compound; method; remark; result
Ge(110) contacted by IrGa; r2SCAN with HSE06 band edges; this method failed its lab check; "electron barrier 0.70 eV; hole barrier -0.04 eV"
YOF(0001)/Re(0001) interface; r2SCAN+rVV10; this method failed a lab check: a work of adhesion's change between two substrates; "work of separation 0.59 J/m²; work of adhesion (at most twice the metal's surface energy) 0.59 J/m²; contact angle 145 degrees"